* titanium palladium arsenide (Ti$_{6}$PdAs$_{2}$) (space group P-62m): PET-OMat-S (machine-learned potential) formation enthalpy -0.63 eV/atom
* Mo-W-Co compound Mo$_{5}$WCo$_{2}$ (space group P-4m2): SevenNet-0 (machine-learned potential) formation enthalpy -0.06 eV/atom
* AlB2-type magnesium diboride (space group P6/mmm): AM05 formation enthalpy -0.11 eV/atom; vs experimental value: formation enthalpy -13.3 kcal/mol, or -0.192 eV/atom (298 K)
* Cu3NCl2I (space group Pm): DFT-LDA formation enthalpy -0.22 eV/atom
* magnesium cadmium zinc selenide (Mg$_{2}$CdZnSe$_{4}$) (space group Pmm2): DFT (PBEsol) formation enthalpy -0.91 eV/atom
* W-Pt-Ru compound W$_{2}$PtRu (space group Amm2): r2SCAN+SOC formation enthalpy 0.00 eV/atom
* Zn$_{2}$Cd$_{4}$SeTe$_{5}$ (space group P3m1): PET-MAD-S 1.6 (machine-learned potential) formation enthalpy -0.60 eV/atom
* InSbS3 (space group C2/m): r2SCAN+D4 (remark: doubtful: it includes the strain energy of another functional's geometry) formation enthalpy -0.51 eV/atom
* Ga$_{2}$Al$_{2}$As$_{3}$Sb (space group Amm2): PET-MAD-S 1.6 (machine-learned potential) formation enthalpy -0.43 eV/atom
* Cu8SnSi (space group P4/m): hybrid DFT (HSE06) formation enthalpy -0.03 eV/atom
* LaNaOS (space group P4/nmm): SevenNet-l3i5 (machine-learned potential) formation enthalpy -2.33 eV/atom
* Ta-Pd-Ni compound TaPd$_{2}$Ni (space group P4/mmm): DFT (PBEsol) formation enthalpy -0.26 eV/atom
* titanium gold gallium carbide (Ti$_{4}$AuGaC$_{2}$) (space group P-6m2): DFT (PBEsol) formation enthalpy -0.77 eV/atom
* Ba-Sr-Mg-Ag compound BaSr$_{2}$MgAg$_{2}$ (space group I4mm): r2SCAN+SOC formation enthalpy -0.16 eV/atom
* lithium iridium telluride (LiIrTe$_{2}$) (space group P-3m1): RPA@r2SCAN formation enthalpy -0.59 eV/atom
* Hf-V compound HfV$_{3}$ (space group Fm-3m): hybrid DFT (HSE06) formation enthalpy 0.25 eV/atom
* InGa$_{3}$AsSb$_{3}$ (space group Pm): DFT (PBEsol) formation enthalpy -0.11 eV/atom
* ScRhH6 (space group R-3m): PET-OMAD-S (machine-learned potential) formation enthalpy -0.32 eV/atom
* RbCd$_{2}$BO$_{3}$Br$_{2}$ (space group R32): AM05 formation enthalpy -1.61 eV/atom
* Y5Ge2O12 (space group C2/m): DFT (r2SCAN) formation enthalpy -3.16 eV/atom
* PbGe$_{5}$P$_{6}$ (space group Cm): DFT-LDA (remark: doubtful: it includes the strain energy of another functional's geometry) formation enthalpy 0.11 eV/atom
* barium calcium telluride (BaCa$_{3}$Te$_{4}$) (space group P4/mmm): DFT (PBEsol) formation enthalpy -1.64 eV/atom
* Rb3KI4 (space group Cmmm): WC formation enthalpy -1.64 eV/atom
* V-Ag-Ga compound VAgGa$_{2}$ (space group P4/mmm): DFT (PBEsol) formation enthalpy -0.11 eV/atom